Simulation summary

| compound | symmetry | functional | result |
|---|---|---|---|
| CaPu(BO3)2 | R-3 | DFT (r2SCAN) | effective density of valence states at 300 K 1.3e+21 per cm³; distance to the next valence band of its spin 0.27 eV; distance to the valence top of the other spin 1.20 eV |
| CdUO₂(TeO₃)₂ | C2/m | r2SCAN+rVV10 | effective density of valence states at 300 K 6.2e+19 per cm³; distance to the next valence band 0.67 eV |
| lanthanum plutonium nitride LaPuN₃ | P1̄ | DFT (r2SCAN) | effective density of valence states at 300 K 9.1e+19 per cm³; distance to the next valence band of its spin 0.21 eV; distance to the valence top of the other spin 0.36 eV |
| Y3Fe4CmO12 | Pm | r2SCAN+U | effective density of valence states at 300 K 2.8e+20 per cm³; distance to the next valence band of its spin 0.02 eV; distance to the valence top of the other spin 0.19 eV |